* Al8N4P2SbAs in Pm: DFT-PBEsol (remark: doubtful: the cell and its end members may not have kept one structure) energy of mixing from Al4N2PAs and Al4N2PSb in the R3m structure 47.20 meV/atom